{"formula": "ScTiCu2", "sg": "P4/mmm", "case": "-3.6% biaxial strain in the (001) plane", "xc": "MACE-MPA-0 (machine-learned potential)", "ΔE vs. the undeformed cell [meV per atom]": 14.71, "mean in-plane stress σ∥ (positive = tensile) [GPa]": -3.646}
{"formula": "elpasolite (K2NaAlF6)", "case": "(111) plane strained biaxially by -1%", "xc": "r²SCAN", "ΔE vs. the undeformed cell [meV per atom]": 0.880, "mean in-plane stress σ∥ (positive = tensile) [GPa]": -1.086}